Simulation summary

At the r²SCAN level, ilmenite-type GeMgO₃ in No. 148 shows a median energy of the optical transitions of 11.78 eV.
At the GGA-PBEsol level, a neutral vacancy on the oxygen sublattice (V_O) (next to 1 In and 2 Ta) in tetragonal InO₄Ta in No. 109 (calculated in a cell of 24 atoms) shows a median energy of the optical transitions of 5.921 eV.
According to mTASK, monoclinic CdHgSe₅Zn₃ in No. 8 has a median energy of the optical transitions of 6.817 eV.
At the B3LYP level, Sb4SeTe5 in P2/m shows a median energy of the optical transitions of 2.407 eV.
According to r²SCAN, ullmannite-type IrSbSe in No. 198 has a median energy of the optical transitions of 3.723 eV.
At the r²SCAN level, trigonal AlIn₃N₆Sc₂ in No. 157 shows a median energy of the optical transitions of 6.206 eV.
According to rev-vdW-DF2, Bi4SeTe5 in P2/m has a median energy of the optical transitions of 1.785 eV.
According to HSE06+BSE, monoclinic MgO₆Sn₄Zn in No. 6 has a median energy of the optical transitions of 3.589 eV.